La3MgAl2O9 [P-3m1]
functional: DFT-r2SCAN
minimum aluminum–oxygen bond distance d_min: 1.86 angstrom
minimum magnesium–oxygen bond distance d_min: 1.99 angstrom
minimum lanthanum–oxygen bond distance d_min: 2.70 angstrom

NaLi2LaBr6 [R3]
functional: r2SCAN+rVV10
minimum lithium–bromine bond distance d_min: 2.67 angstrom
minimum sodium–bromine bond distance d_min: 2.89 angstrom
minimum lanthanum–bromine bond distance d_min: 2.93 angstrom

Ag7Ga3 [C2/m]
functional: DFT-r2SCAN
minimum silver–gallium bond distance d_min: 2.79 angstrom

La4AlSbN [Cmcm]
functional: r2SCAN+rVV10
minimum lanthanum–nitrogen bond distance d_min: 2.48 angstrom
minimum lanthanum–antimony bond distance d_min: 3.24 angstrom
minimum lanthanum–aluminum bond distance d_min: 3.27 angstrom

SrZrRh [P4/nmm]
functional: DFT-r2SCAN
minimum zirconium–rhodium bond distance d_min: 2.67 angstrom
minimum strontium–rhodium bond distance d_min: 3.50 angstrom

Ni3S [C2]
functional: DFT-r2SCAN
minimum nickel–sulfur bond distance d_min: 2.15 angstrom

C20H16Br2CuN8S2 [P-1]
functional: r2SCAN+rVV10
minimum carbon–hydrogen bond distance d_min: 1.08 angstrom
minimum carbon–nitrogen bond distance d_min: 1.30 angstrom
C–C nearest-neighbor distance: 1.39 angstrom
minimum carbon–sulfur bond distance d_min: 1.71 angstrom
minimum copper–nitrogen bond distance d_min: 1.97 angstrom
minimum copper–bromine bond distance d_min: 2.41 angstrom

Sr2Rh2P [C2/c]
functional: DFT-r2SCAN
minimum rhodium–phosphorus bond distance d_min: 2.34 angstrom
minimum strontium–rhodium bond distance d_min: 3.07 angstrom

PaOSI [R3m]
functional: r2SCAN+rVV10
minimum protactinium–oxygen bond distance d_min: 2.24 angstrom
minimum protactinium–sulfur bond distance d_min: 2.76 angstrom
minimum oxygen–iodine bond distance d_min: 3.17 angstrom

LaNiNb2N4 [Cmcm]
functional: DFT-r2SCAN
minimum nickel–nitrogen bond distance d_min: 1.92 angstrom
minimum niobium–nitrogen bond distance d_min: 2.05 angstrom
minimum lanthanum–nitrogen bond distance d_min: 2.40 angstrom

Ta3CoAl2N [Fd-3m]
functional: DFT-r2SCAN
minimum tantalum–nitrogen bond distance d_min: 2.16 angstrom
minimum cobalt–aluminum bond distance d_min: 2.48 angstrom

TlFeSbF6 [P1]
functional: r2SCAN+U
minimum iron–fluorine bond distance d_min: 1.91 angstrom
minimum antimony–fluorine bond distance d_min: 2.01 angstrom
minimum thallium–fluorine bond distance d_min: 2.60 angstrom